* (201) In$_{16}$PbSe$_7$S$_{16}$ surface (space group Cmm2, orthorhombic): r²SCAN (remark: may be polar) surface energy 0.42 J/m2
* PtGaTe3Cl (space group P-3m1): r2SCAN+D4 energy of formation -0.62 eV/atom
* WLa$_6$O$_{12}$ (space group R$\bar{3}$, rhombohedral): r2SCAN+rVV10 net moment 0.00 μB/atom
* Y$_3$O$_7$ (space group Cm, monoclinic): r2SCAN+rVV10 calculated band gap 0.20 eV
* cobalt monogermanide (space group Pnma, orthorhombic), NSP calculation: r²SCAN volume 12.8 Å³/atom
* Al$_3$Fe$_2$Ca (space group P6/mmm, hexagonal): r²SCAN largest atomic moment 2.49 μB, magnetisation 0.00 T, size of the spin polarisation at Fermi level 0.00 %, lead of parallel spins over the best other order -14 meV per magnetic atom
* RuIr2Ge7 (space group I4/mmm), (112) surface: r²SCAN work function 4.54 eV
* W$_7$TaAlCa$_7$Sr$_{16}$O$_{48}$ (space group P1, triclinic): r2SCANh density 6.05 g/cm³, energy above competing phases 23 meV/atom
* (20$\bar{2}$1) PtPdBa$_2$ surface (space group P$\bar{3}$m1, trigonal): r²SCAN work function 2.22 eV
* full-Heusler VRu$_2$Si, NSP calculation: r²SCAN volume 12.7 Å³/atom
* Ti$_2$Cu$_2$La$_2$Ba$_2$O$_{11}$ (space group P4/mmm, tetragonal): r²SCAN largest atomic moment 0.50 μB, magnetisation 0.00 T
* Th$_3$CaC$_2$ (space group I4/mmm, tetragonal): r²SCAN density 8.57 g/cm³, energy above competing phases 183 meV/atom, cohesive energy 5.97 eV/atom, states at Fermi level 0.77 per eV per atom
* (10$\bar{1}$1) diniobium trioxide surface (space group R$\bar{3}$c, rhombohedral): r²SCAN work function 3.34 eV
* YWN3 (space group C2/c): HSE06 calculated least direct gap 3.54 eV, calculated band gap with spin-orbit coupling 3.36 eV
* Nb4VS4 (space group I4/m): r²SCAN net moment 0.00 μB/atom
* Nb16InPbSi6C8 (space group P-6m2), (0001) surface: r²SCAN surface energy 1.21 J/m2
* Mg2CdZn2Se5 (space group Imm2), (010) surface: r²SCAN surface energy 0.41 J/m2
* (001) Pd$_4$MnI surface (space group I4/mmm, tetragonal): RPBE adsorption energy of H by RPBE -0.09 eV
* Al$_3$MnNbSc (space group P6$_3$mc, hexagonal): r²SCAN density 4.56 g/cm³, energy above competing phases 27 meV/atom, cohesive energy 4.49 eV/atom, states at Fermi level 0.50 per eV per atom
* GaY$_4$CaS$_4$ (space group I4/m, tetragonal): r²SCAN volume 22.6 Å³/atom
* Ti$_2$ScCuS$_6$ (space group I4$_1$/amd, tetragonal): r²SCAN density 3.41 g/cm³, energy above competing phases 6 meV/atom, cohesive energy 5.01 eV/atom, states at Fermi level 0.02 per eV per atom
* Mo$_4$Cs$_5$AsO$_{16}$ (space group P$\bar{1}$, triclinic): r2SCAN, harmonic lowest optical phonon at Γ (negative if imaginary) by r2SCAN 25 cm⁻¹, highest phonon at Γ without the LO shift by r2SCAN 954 cm⁻¹, lowest phonon among the waves that double the cell (negative if imaginary) by r2SCAN 18 cm⁻¹, most imaginary phonon (negative, or 0 if there is none) by r2SCAN 0 cm⁻¹, top of the phonon spectrum by r2SCAN 959 cm⁻¹, mean phonon frequency by r2SCAN 318 cm⁻¹
* Sc6Ni8Zn15 (space group Fm-3m): r²SCAN net moment 0.00 μB/atom
* ordered Hg$_{0.5}$Zn$_{0.5}$BeTe$_2$ (space group I$\bar{4}$, tetragonal), H interstitial: the study of a defect (r2SCAN+rVV10, against HSE06's band edges) defect's formation energy in mid-gap, under the growth that favours it 2.00 eV
* (103) Nd$_5$NSe$_4$ surface (space group P$\bar{1}$, triclinic): r²SCAN surface energy 0.60 J/m2
* V$_2$NbC$_2$ (space group R$\bar{3}$m, rhombohedral): r²SCAN calculated band gap 0.00 eV
* Cu3Pt3Ru4Ir2O24 (space group P2): r²SCAN density 8.66 g/cm³, energy above competing phases 34 meV/atom, cohesive energy 4.62 eV/atom, states at Fermi level 0.14 per eV per atom
* tetragonal perovskite strontium tin oxide: r²SCAN density 6.38 g/cm³, cohesive energy 5.19 eV/atom; vs expt.: SrSnO3 (perovskite, Pnma): density 6.434 g/cm³ (from unit-cell volume)
* Pb$_3$AgSc$_5$ (space group P6$_3$/mcm, hexagonal): r²SCAN largest atomic moment 0.46 μB, magnetisation 0.11 T, size of the spin polarisation at Fermi level 78 %, lead of parallel spins over the best other order 18 meV per magnetic atom
* AlNi$_2$RbO$_6$ (space group R$\bar{3}$, rhombohedral): r2SCAN+U net moment 0.00 μB/atom
* CaGdGaHfO6 (space group Pc): r²SCAN volume 11.9 Å³/atom
* GeB$_4$O$_7$ (space group Pmn2$_1$, orthorhombic): HSE06 volume 8.3 Å³/atom